At the r2SCAN+SOC level, TaNb3As4Se4 (C2) (remark: doubtful: the cell and its end members may not have kept one structure) shows a ΔH_mix relative to TaAsSe (Immm) and NbAsSe (Immm) of -0.977 meV per atom.